Calculated properties

Mg2BrCl3 (space group Cm); RPBE+D3 (remark: doubtful); hole effective mass (harmonic mean over directions) 1.103 m0